Calculated properties

At the r2SCAN+rVV10 level, a surface Ir atom (bonded to H and 9 Ir; 1.2 Å below the adsorbate-free surface's top heavy atom) beside reacted SiH3(NEt2) (split into C4H11NSi (on Ir and O), OH (with O from the slab, with no bond to the surface) and H (on Ir)) on p(2×2)-O/Ir(111) (0.25 ML, fcc hollow) (at a coverage of 0.98/nm²) (remark: other products may be lower) shows a bond distance R(Ir–H) of 1.58 Å, an Ir-Ir bond length (min) of 2.69 Å and a longest Ir–Ir bond of 2.75 Å. According to HSE06 ΔSCF on r2SCAN geometries, a Ga atom (neighbours O at 1.81, 1.84 and 1.91 Å; H at 1.56 Å; nearest metal In at 3.19 Å; 1.56 Å from the defect) at an O vacancy holding two H (charge 0; as two H on metals; the missing O was bonded to 3 Ga; nearest metals Ga at 2.1 Å, Ga at 2.3 Å, Ga at 2.9 Å, Zn at 3.0 Å and Ga at 3.2 Å) in a-InGaZnO (In:Ga:Zn = 1:4:1) (remark: not checked against measurements; a learned potential made the glass; includes a lasting rearrangement of the glass) has a ΔE_B(Ga 2p) with respect to the pristine-film Ga average of -0.01 eV. According to G0W0@ωB97X-D3(BJ)//ωB97X-D3(BJ), gaseous GaMe3(C2H4) (name: (ethylene)trimethylgallium) has a binding energy of occupied level 1 counted down from the HOMO, degenerate levels counted once of 9.4 eV. At the PBE0-D3(BJ)//ωB97X-D3(BJ) level, the reaction of VCl4 with CH3OH to form V(CH3O)Cl3 and HCl in the gas phase (remark: the same calculation in ωB97M-V missed its lab check on activation energies) shows an activation enthalpy at 298 K relative to the separated reactants on the doublet surface of 10.0 kJ/mol. According to rev-vdW-DF2, the band of the wag of SiH2 bonded to two O (mixed with the antisymmetric Si-O stretch of O bonded to Ga and Si; one mode per cell) at the reacting site after the step O-H* + O-SiH3* → (O)2SiH2* + H2 (earlier: SiH3(NiPr2) binds at O-H and loses NiPr2 as HNiPr2) on amorphous InGaZnO4 with 6.9 OH per nm² (1.2 nm² cell) (remark: not checked against measurements; one small patch, and a learned potential made the glass; the product may have lower forms) has an infrared band strength per cell for out-of-plane polarisation of 0.2 km/mol. According to r2SCAN molecular dynamics, the Al PKA in AlF3 (α-AlF3, coordination 6 (F), 176-atom cell at 0 K, knock-on direction ≈3° from [0001] and 52° from the nearest bonded neighbour, miss distance 1.4 Å to the F atom 1.1 Å ahead) has a peak displacement of the struck atom (8.29 eV recoil) of 1.29 Å, a peak displacement of the struck atom (9.09 eV recoil) of 1.96 Å, a peak displacement of the struck atom (9.95 eV recoil) of 2.23 Å and a peak displacement of the struck atom (11.9 eV recoil) of 2.43 Å. At the r2SCAN ΔSCF on r2SCAN+rVV10 geometries level, a surface Hf atom (bonded to 4 F and O, and to 2 N of the adsorbate; 0.3 Å above the adsorbate-free surface's top heavy atom) beside intact adsorbed Sn(NMe2)4 on fluorinated monoclinic HfO2(-111), with 18.3 F per nm² (coverage 0.76 per nm²) (remark: its lab check passed, but had no case like this; the surface is metastable, as it has a lower form; a bond of the surface opens; less sure, as electrons probably drifted into a level that the hole pulls down; less sure for a transition metal in a compound) shows a Hf 4f7/2 binding energy shift relative to the substrate peak of 0.80 eV and a core-hole screening contribution to the Hf 4f7/2 BE shift relative to the substrate signal of 0.24 eV. At the harmonic transition-state theory on rev-vdW-DF2 level, the reaction Ru(CH2CHCHCH2)(PhEt)* → Ru(CH2CHCHCH)(PhEt)* + H* on Ru(0001) precovered with 7.5 O per nm² (1.59 nm² cell, PhEt: ethylbenzene) (remark: this method missed its lab check on clean surfaces' barriers; the barrier may be far too high, as the path may not begin at the reactant's lowest pose; may be too fast, as any rise to the separated fragments isn't counted) shows a log10(s_r) at 300 °C, with s_r the reactive sticking coefficient without blocking by the layer of 0.0. According to LAK with a full core hole on r2SCAN geometries, an O atom (neighbours Ga at 1.76 Å (which has 4 O), Ga at 1.77 Å (4 O); 3.58 Å from the defect) at an O vacancy (charge +2; the missing O was bonded to 3 Ga and 1 Zn; nearest metals Ga at 2.4 Å, Ga at 2.4 Å, Ga at 2.5 Å, Zn at 2.7 Å and Zn at 3.0 Å) in amorphous Ga-Zn oxide (Ga:Zn = 2:1) (1 eV broadening, energy scale calibrated to ZnO's measured peak) (remark: such values missed their lab check; a learned potential made the glass; includes a lasting rearrangement of the glass) has a X-ray absorption onset E_onset at the O K edge (0.25 Mb criterion) of 531.45 eV, an intensity-weighted mean energy of the O K-edge absorption (528–548 eV) of 538.51 eV, an energy of the 1st of 4 peaks in the oxygen K-edge X-ray absorption spectrum of 534.2 eV, an energy position of oxygen K-edge XANES peak 2 of 4 of 536.8 eV, an O K-edge absorption peak energy (3rd of 4 peaks) of 538.2 eV and an energy of the 4th of 4 peaks in the oxygen K-edge X-ray absorption spectrum of 546.0 eV. At the r2SCAN meta-GGA level, an H atom (of a hydroxyl; nearest O at 1.032 and 1.47 Å; its O has Ga at 1.90 Å (which has 4 O), Zn at 1.97 Å (4 O)) at interstitial H (charge +1; as a hydroxyl; nearest metals Ga at 2.3 Å, Zn at 2.3 Å, Ga at 2.7 Å, Ga at 3.0 Å and Ga at 3.6 Å) in amorphous Ga-Zn mixed oxide with a molar Ga-to-Zn ratio of 5:1 (remark: such values missed their lab check, which had only other elements; a learned potential made the glass) shows a ²H quadrupole coupling constant C_Q of 0.131 MHz and an EFG asymmetry parameter η of 0.18. At the r2SCAN+rVV10 level, the etch step (*O)2SiF2 + HF(g) + H2O(g) → (*O)SiF3 + *OH + H2O(g) (HF breaking the Si-O back bond, with H2O as the proton's relay; once the site has reacted with 1 HF) on α-quartz SiO2(10-10) with 7.6 vicinal silanols per nm² (1.31 nm² cell) shows a bond length d_Si–F in the product for the bond formed in the reaction of 1.59 Å and a bond length d_O–H in the product for the bond formed in the reaction of 0.98 Å. At the PW6B95-D3(BJ)//ωB97X-D3(BJ) level, the gas-phase abstraction Rh(cod)Cp + F → Rh(cyclo[CH2CH2CHCHCH2CHCHCH])Cp + HF (cod: 1,5-cyclooctadiene) (remark: the same calculation in ωB97M-V missed its lab check on activation energies) shows an activation enthalpy at 298 K relative to the separated reactants on the doublet surface of -142.9 kJ/mol.